First-principles data

Task: estimate the GGA-PBEsol result for Sr2NbO4 in I4/mmm (at 10 GPa) (remark: without LO-TO splitting).
Answer: highest optical phonon frequency at Γ 728 cm⁻¹